Computed values

Q: What does r2SCAN give for tetragonal Lu2VAsS8 in I-4m2 (remark: doubtful: the cell and its end members may not have kept one structure)?
A: The mixing enthalpy with respect to I41/amd LuVS4 and I41/amd LuAsS4 is -1.576 meV per atom.